Computed values

## orthorhombic ordered Hf₀.₅Zr₀.₅TaN (space group Imma, #74)
DFT (r2SCAN) results
mean distance from Hf to its 5 nearest neighbours: 2.317 Å